Computed values

hybrid DFT (HSE06) run on (100) MnRbP surface (P4/nmm, #129), 13.4 Å film (remark: doubtful: it includes the strain energy of another functional's geometry) finished: surface energy = 0.40 J/m2
AM05 run on La6Co2Ni (P-31m), (11-20) surface, 10.3 Å film (remark: doubtful: it includes the strain energy of another functional's geometry) finished: surface energy = 1.08 J/m2
DFT-PBEsol run on (101) Bi2CuY surface (P4/nmm, #129), 8.1 Å film finished: surface energy = 0.72 J/m2
DFT (r2SCAN) run on (11-20) LaCsTe2 surface (R3m, #160), 9.3 Å film finished: surface energy = 0.41 J/m2
DFT-PBEsol run on (110) Zn3PtCa surface (Cmcm, #63), 20.5 Å film finished: surface energy = 1.07 J/m2
DFT (r2SCAN) run on V2AlN (R-3m), (11-20) surface, 8.6 Å film finished: surface energy = 2.26 J/m2
PET-OMat-S (machine-learned potential) run on (010) Cu3O2F2 surface (P21/c, #14), 6.0 Å film finished: surface energy = 0.65 J/m2
PET-OMat-S (machine-learned potential) run on Ni5Cu (P-6m2), (11-20) surface, 7.4 Å film finished: surface energy = 2.28 J/m2
DFT-PBEsol run on (100) AlMn2Si surface (I4/mmm, #139), 7.5 Å film finished: surface energy = 2.01 J/m2
PET-MAD-S 1.6 (machine-learned potential) run on (100) ordered Ta0.5Nb1.5C surface (Pmn21, #31), 4.6 Å film finished: surface energy = 3.29 J/m2
DFT (LDA) run on Sc3NiGa3Ge2 (P-62m), (10-10) surface, 11.4 Å film (remark: doubtful: it includes the strain energy of another functional's geometry) finished: surface energy = 1.27 J/m2
DFT (r2SCAN) run on (010) NiPdCo4 surface (Amm2, #38), 7.6 Å film finished: surface energy = 2.13 J/m2
hybrid DFT (HSE06) run on (010) VLiF6 surface (C2/m, #12), 10.8 Å film finished: surface energy = 0.14 J/m2
hybrid DFT (HSE06) run on (100) CoCdOS surface (P4/nmm, #129), 11.2 Å film (remark: doubtful: it includes the strain energy of another functional's geometry) finished: surface energy = 0.72 J/m2
DFT-PBEsol run on Ta5W (P4/mmm), (110) surface, 9.2 Å film finished: surface energy = 2.72 J/m2
PET-OMAD-S (machine-learned potential) run on (110) AlPd2Y3 surface (P4/mmm, #123), 9.8 Å film finished: surface energy = 1.03 J/m2
BEEF-vdW run on (110) Cu3Ag surface (P4/mmm, #123), 9.5 Å film (remark: doubtful: it includes the strain energy of another functional's geometry) finished: surface energy = 1.06 J/m2
DFT (r2SCAN) run on (10-10) Rh3Y2Mg surface (P-3m1, #164), 8.1 Å film finished: surface energy = 1.62 J/m2
hybrid DFT (HSE06) run on Mn3Ga2Al (Cmmm), (100) surface, 5.7 Å film (remark: doubtful: it includes the strain energy of another functional's geometry) finished: surface energy = 0.85 J/m2
DFT-PBEsol run on TiNi2Ga (P4/mmm), (110) surface, 4.3 Å film finished: surface energy = 1.43 J/m2
DFT (r2SCAN) run on (311) Cu3Au-type Cu3Pd surface, 5.5 Å film finished: surface energy = 1.83 J/m2
DFT (r2SCAN) run on (110) Ag4Si surface (P-421c, #114), 7.7 Å film (remark: doubtful: it includes the strain energy of another functional's geometry) finished: surface energy = 0.91 J/m2
HISS run on (111) Ru6Hf2C surface (Fm-3m, #225), 18.3 Å film (remark: doubtful: it includes the strain energy of another functional's geometry) finished: surface energy = 2.89 J/m2
r2SCAN+D3(BJ) run on (010) HfY2MgO6 surface (P21/c, #14), 8.5 Å film finished: surface energy = 1.76 J/m2
WC run on (11-20) In2SrP2 surface (R-3m, #166), 6.1 Å film (remark: doubtful: it includes the strain energy of another functional's geometry) finished: surface energy = 0.88 J/m2
hybrid DFT (HSE06) run on (11-20) Cu3Ni surface (P-6m2, #187), 5.0 Å film (remark: doubtful: it includes the strain energy of another functional's geometry) finished: surface energy = 1.46 J/m2
r2SCAN+SOC run on (11-20) Sn2Pd3Mg2 surface (R3m, #160), 11.2 Å film (remark: doubtful: it includes the strain energy of another functional's geometry) finished: surface energy = 1.01 J/m2
DFT (r2SCAN) run on (001) AuCaSrN surface (Cmcm, #63), 9.8 Å film finished: surface energy = 0.62 J/m2
hybrid DFT (HSE06) run on (110) Co5Mn surface (P4/mmm, #123), 6.9 Å film (remark: doubtful: it includes the strain energy of another functional's geometry) finished: surface energy = 0.99 J/m2
rMS-RPBEl run on MgZr2Ir3 (P4/mmm), (110) surface, 9.3 Å film (remark: doubtful: it includes the strain energy of another functional's geometry) finished: surface energy = 1.57 J/m2
DFT-PBEsol run on (110) Sn2Rh surface (Fm-3m, #225), 11.2 Å film finished: surface energy = 1.01 J/m2
MS-PBEl run on V5Cr (Cmmm), (100) surface, 10.4 Å film (remark: doubtful: it includes the strain energy of another functional's geometry) finished: surface energy = 2.77 J/m2